Simulation summary

Compound, Symmetry, Method, Result
Cu₂NiO₃, Pmmn, r²SCAN, total magnetic moment per atom 0.00 μB per atom
Mn₃FeGe₂, Ibam, r²SCAN, shear modulus 28 GPa; E-modulus 76 GPa